Q: What does PBEsol give for Ba3Bi2 (space group P-3m1)?
A: The ΔEf is -0.95 eV per atom.